Computed values

When an O$_{\mathrm{i}}$ center in beta-Si$_3$N$_4$ (M$_{tot}$ = 0 μ_B at q = 0, M$_{tot}$ = 1 μ_B at q = -1) is calculated with DFT (r2SCAN) (remark: one charge is never the lowest (negative U); from an extrapolated curve; such barriers missed their lab check, and real ones can be far lower), the height of the crossing point above the initial-state minimum in the configuration coordinate diagram, electron capture at q = 0 is 0.01 eV, the Marcus barrier height for electron trapping at the defect with charge 0 is 0.01 eV, the classical activation energy for hole capture at charge -1, from the CC diagram is 0.05 eV and the Marcus-theory energy barrier to hole capture, initial charge -1 is 0.13 eV.
We ran RPBE//r2SCAN+rVV10 on the etch step *PtO + *O → PtO2(g) (the Pt is an adatom, and takes O from the terrace) on (111) surface of platinum carrying 0.9 O per nm² on the terrace (cell area 1.07 nm²) (remark: not checked against measurements; a structure isn't fully relaxed; its electronic state is in doubt) and found that its reaction energy to the adsorbed product in its lowest form found is -0.35 eV and its product desorption energy from the most stable adsorption geometry found is 1.61 eV.
When Si_ad on Si-terminated Ta$_2$Si(211) (CuAl$_2$ type) (bulk-terminated surface) is calculated with DFT (r2SCAN) (remark: not checked against measurements; another, rearranged cut of this plane is lower; this ideal face wouldn't be stable in equilibrium), the effective formation energy E$_f$,eff at T = 300 °C, referenced to the stoichiometric bulk is -0.52 eV.
We ran scalar-relativistic r2SCAN on an isolated pair of neutral Tc and Hf atoms (lowest electronic state found, head-on collision, by centre-of-mass energy) (remark: not checked against measurements) and found that its classical turning point at 300 eV is 0.929 angstrom, its classical turning point at 1000 eV is 0.705 angstrom and its classical turning point at 3000 eV is 0.521 angstrom.
We ran r2SCAN-D4//ωB97X-D3(BJ) on the reactant complex of the gas-phase oxygen transfer MoCp2 + N2O → MoOCp2 + N2 (triplet electronic state) (remark: not checked against measurements) and found that its H(298 K) − ΣH(free reactants, 298 K) is -10.8 kJ/mol.
We ran DD-PBE0 on HSE06 geometries on a H$_{\mathrm{i}}$ center in ZrHfO$_4$ [Pc, no. 7] (polar orthorhombic phase, Hf and Zr in alternate (001) planes, charge 0, spin 1/2, about C1 symmetry, nucleus: Hf with 7 O at 2.04 to 2.31 Å and 1 H at 2.41 Å, 3.37 Å from the atom with the most spin) (remark: this charge is never the stable one) and found that its N↑ − N↓ in the atom's Voronoi cell is 0.040 electrons.
We ran LAK on r2SCAN+rVV10 geometries on 2H-WS$_2$ (P63/mmc) with a substitutional P_S density of 3.7×10²⁰ cm⁻³ (1% of the S sublattice) (neutral dopants periodically arranged in the layered bulk, cell fixed to the undoped r2SCAN+rVV10 one, spin-orbit interaction omitted) (remark: not checked against measurements) and found that its depth of E$_F$ below the valence-band edge for rigid undoped-host bands with the same hole count is 0.277 eV and its electronic density of states at E$_F$ from the undoped band structure, held rigid with the same number of valence band holes is 2.1e+21 per eV per cm³.
We ran ωB97X-D3(BJ) on the gas-phase insertion MoO2I2 + SiH2 → MoO2(SiH2I)I (remark: a species has a lower, rearranged form; the bond is only partly broken in the product) and found that its Hirshfeld partial charge on Mo in the reaction product is 0.64 e and its Hirshfeld partial charge on Si in the reaction product is 0.20 e.